DFT results

orthorhombic YPdZn(001) in Pnma, No. 62, top layer Zn, then Pd; r²SCAN; work function φ: 4.0 eV
hexagonal CaZn5(10-11) in P6/mmm, No. 191, top layer CaZn2, then Zn; r²SCAN; work function φ: 3.4 eV